When GeHfO₄ (P2₁/c) is calculated with HSE06@PBE, the computed band gap is 4.08 eV.